[r2SCAN-D4//ωB97X-D3(BJ)] gas-phase ion-pair dissociation e⁻ + SnOF2 → SnOF⁺ + F⁻ + e⁻ (remark: not checked against measurements; a ground state's spin is unsure): E_th (thermochemical, 0 K) = 10.52 eV
[r2SCAN-D4//ωB97X-D3(BJ)] gas-phase dissociative ionization e⁻ + 1,3-C4F6 → C2F3⁺ + C2F3 + 2 e⁻, parent molecule: hexafluoro-1,3-butadiene (remark: a ground state's spin is unsure): E_th (thermochemical, 0 K) = 14.86 eV
[PBE0-D3(BJ)//ωB97X-D3(BJ)] Ti(O)H + H⁺ + 2e⁻ channel in the electron ionization of gas-phase Ti(O)H2 (remark: not checked against measurements): E_th (thermochemical, 0 K) = 16.15 eV
[ωB97M-V//ωB97X-D3(BJ)] the gas-phase dissociative electron attachment e⁻ + SiCl2(OH2) → SiCl(OH2)⁻ (as loosely held pieces) + Cl (remark: not checked against measurements): E_th (thermochemical, 0 K) = 3.51 eV
[CCSD(T)//ωB97X-D3(BJ)] gas-phase ion-pair formation e⁻ + Et2S2 → CH3CHSSCH2CH3⁺ + H⁻ + e⁻, parent molecule: diethyl disulfide (remark: not checked against measurements): E_th (thermochemical, 0 K) = 9.72 eV
[PBE0-D3(BJ)//ωB97X-D3(BJ)] gas-phase dissociative electron attachment e⁻ + BCl(OtBu) → BCl + OtBu⁻ (remark: not checked against measurements): E_th (thermochemical, 0 K) = 2.73 eV
[PBE0-D3(BJ)//ωB97X-D3(BJ)] gas-phase ion-pair formation e⁻ + AlPhCl → AlPh⁺ + Cl⁻ + e⁻ (remark: not checked against measurements): E_th (thermochemical, 0 K) = 7.62 eV
[PBE0-D3(BJ)//ωB97X-D3(BJ)] the gas-phase dissociative ionization e⁻ + Zr(OEt)4 → Zr(OEt)3 + OEt⁺ (rearranged) + 2 e⁻ (remark: not checked against measurements): E_th (thermochemical, 0 K) = 11.04 eV